Calculated properties

Compound & Symmetry & Case & Method & Result \\
\hline
Mg$_{4}$Pt$_{2}$GaGe & - & slab model of the (11-20) surface, thickness t ≈ 11 Å (ordered-cell indices), Ag substitution at the outermost Mg sites & GGA-PBEsol & theoretical electronic band gap 0.0 eV \\
Fe$_{2}$NiAs & I4/mmm, tetragonal & (100) face, film 3.5 angstroms in thickness & r2SCAN+SOC & vacuum work function 4.3 eV \\